Formula & Case & Theory & Remark & Result \\
\hline
single Sr atom on freestanding 1H-NbS2 monolayer with one S vacancy in the top S layer & - & rev-vdW-DF2 & not checked against measurements & barrier to pass through the sheet from where it lands (from above) 4.97 eV; barrier to pass through the sheet from where it lands (from below) 4.96 eV \\
P_Si at a Si dangling-bond site backed by three Si atoms near the Si(001)/HfSiO4 interface & d = 0.7 Å into Si, interface 1: upper Si(001)/HfSiO4 & r2SCAN & one site in one model; shallow levels aren't counted & stable charge across the gap of Si 0.00 e \\